Simulation summary

With r²SCAN, we obtain for KMnW2O8 (space group P-1, triclinic) a ΔEf of -2.3 eV atom⁻¹.